Computed values

| Crystal | Space group | Case | Theory | Result |
|---|---|---|---|---|
| delafossite CuScO2 | R-3m | - | r2SCAN meta-GGA | high-frequency dielectric constant ε∞ (r2SCAN) 5.50 |
| NdAg2Zn3 | P6/mmm | - | r2SCAN meta-GGA | ΔEf -0.29 eV atom⁻¹ |
| SrPd2Ga2 (100) | P4/nmm | - | r2SCAN meta-GGA | surface energy 0.97 J m-2 |
| CuCd2GaSe4 | I-42m | - | the study of doping limits (r2SCAN, against HSE06's band edges) | n-type dopability limit below the conduction-band minimum (CBM) 0.054 eV; VBM-referenced Fermi energy at the hole-doping limit 0.46 eV |
| Tb2MgGe2 (310) | P4/mbm | - | DFT (PBEsol) | WF 3.66 eV |
| Y3RuGa3 | C2/m | - | r2SCAN meta-GGA | net magnetic moment μ 0.00 μ_B/atom |
| La8Ga7SbO24 | P-1 | - | HSE06 hybrid DFT | calculated bandgap 3.27 eV |
| wurtzite AlN | - | Mg incorporated on the Al sublattice | the study of a defect (r2SCAN, against HSE06's band edges, with one trapped carrier's self-interaction removed) | E_form (mid-gap Fermi level, growth conditions favoring the defect) 0.45 eV |